Calculated properties

Compound; Case; Functional; Remark; Log10 of the net rate per site in s⁻¹, ignoring competing reactions (150 °C); Log10 of the net rate per site in s⁻¹, ignoring competing reactions (250 °C); Log10 of the net rate per site in s⁻¹, ignoring competing reactions (350 °C)
amorphous HfO2 bearing 6.7 fluorine atoms per square nanometer; "reaction [C4H9S]* + Ru(tmm)(CO)3 → [C4H9S]Ru(tmm)(CO)2* + CO (Ru(tmm)(CO)3 = tricarbonyl(trimethylenemethane)ruthenium) at a full inhibitor layer of butanethiol (bound by BuSH + F* → C4H9S* + HF; 4.2 per nm²), 1.19 nm² surface unit cell, gas-phase pressure of 10 Pa"; transition-state theory on rev-vdW-DF2//r²SCAN+rVV10; "not checked against measurements; an unconfirmed saddle; one patch of a glass that a learned potential made; the slab has a lower form; with estimated vibrations"; -22.8; -18.6; -15.8